cyclo[CH(O)CHCHCHCHCH] adsorbed on Rh(211) by rev-vdW-DF2 -> minimum adsorbate–surface O–Rh distance 1.95 Å, minimum adsorbate–surface C–Rh distance 2.13 Å, O-C bond length of the adsorbed species 1.42 Å, longest C-C bond length in the adsorbate 1.52 Å